According to PBE, F₇HfTb (space group Imma) (remark: 4f moments left out) has a net moment of 0.0 μB/atom.
According to r2SCAN, matlockite-type samarium oxide chloride (remark: 4f moments left out) has a net moment of 0.0 μB/atom.
At the r2SCAN level, Cl₃Cs₂I₃Th (space group Pmn2₁) shows a net moment of 0.0 μB/atom.
According to r2SCAN, HPtRb (space group Cmcm) has a net moment of 0.0 μB/atom.